First-principles data

## cubic Y$_2$AgHg(2 1 1) surface [Fm-3m, #225]
r²SCAN results
work function: 3.24 eV

## Ti2SnN [P63/mmc], (10-12) surface
r²SCAN results
work function: 3.55 eV

## cubic Ce$_3$HgO(1 1 0) surface [Pm-3m, #221]
r2SCAN+rVV10 results
work function: 2.95 eV

## B2 RuSi(1 0 0) surface
r2SCAN+rVV10 results
work function: 4.72 eV

## tetragonal La$_2$MgNi$_2$(3 1 0) surface [P4/mbm, #127], ISPIN = 1
r²SCAN results
work function: 3.01 eV

## hexagonal La$_5$CuPb$_3$(0001) surface [P6$_3$/mcm, #193]
r²SCAN results
work function: 2.79 eV

## tetragonal Pd$_{15}$PtBi$_4$(1 1 3) surface [P4/mmm, #123]
r²SCAN results
work function: 4.56 eV

## cubic LiMgIrAl(1 1 0) surface [F-43m, #216]
r²SCAN results
work function: 4.04 eV

## WMo [Cmmm], (111) surface
GGA-PBEsol results
work function: 4.76 eV

## orthorhombic Pd$_3$S(1 1 2) surface [Cmcm, #63]
r²SCAN results
work function: 5.16 eV

## hexagonal KMo$_3$Te$_3$(21-30) surface [P6$_3$/m, #176]
r2SCAN+rVV10 results
work function: 3.65 eV

## A15 Mo$_3$Ir(1 0 0) surface
r²SCAN results
work function: 4.50 eV

## trigonal Ti$_9$C$_2$N$_4$(11-22) surface [P-3c1, #165]
r²SCAN results
work function: 3.63 eV

## hexagonal BaPd$_3$Tl$_2$(10-10) surface [P6mm, #183]
r²SCAN results
work function: 2.75 eV

## tetragonal Hf$_2$NbGe$_2$(3 1 0) surface [P4/mbm, #127]
r²SCAN results
work function: 4.16 eV

## orthorhombic Hf$_3$Cu$_4$Ga$_4$(1 2 1) surface [Immm, #71]
r²SCAN results
work function: 4.50 eV

## TaRu3 [P63/mmc], (30-31) surface
r²SCAN results
work function: 4.66 eV

## tetragonal ScPtAl$_5$(1 0 1) surface [P4/mmm, #123]
r²SCAN results
work function: 3.77 eV

## A15 Nb3Pt [Pm-3n], (211) surface
GGA-PBEsol results
work function: 4.12 eV

## TaP2 [C2/m], (111) surface
r²SCAN results
work function: 4.85 eV

## NaTl-type LiZn [Fd-3m], (111) surface
r²SCAN results
work function: 2.88 eV

## Mg$_2$Ni$_3$Si Laves phase(01-15) surface, ISPIN = 1
r2SCAN+rVV10 results
work function: 4.20 eV

## tetragonal Ti$_2$CuSb$_3$(0 0 1) surface [P-4m2, #115]
GGA-PBEsol results
work function: 4.45 eV

## InTe2 [Cmcm], (011) surface
r2SCAN+rVV10 results
work function: 5.24 eV

## tetragonal LiGd$_4$Pd$_2$Sb(1 1 2) surface [I4/mcm, #140]
r²SCAN results
work function: 2.93 eV

## tetragonal TiRh(1 1 0) surface
r²SCAN results
work function: 4.26 eV

## Sc7Pt2S2 [C2/m], (20-1) surface
r²SCAN results
work function: 3.65 eV

## MgCu2-type ScFe$_2$(1 0 0) surface
r²SCAN results
work function: 3.55 eV

## tetragonal PrPt$_2$In$_6$Sn(1 0 5) surface [I4/mmm, #139]
RPBE results
work function: 3.73 eV

## orthorhombic MgPtIn(0 1 1) surface [Pnma, #62]
r2SCAN+rVV10 results
work function: 3.57 eV

## Mg16TiAl12 [I-43m], (100) surface
r²SCAN results
work function: 3.95 eV

## orthorhombic Zr$_2$Cu$_2$Si$_3$(1 1 2) surface [Cmcm, #63]
r²SCAN results
work function: 4.29 eV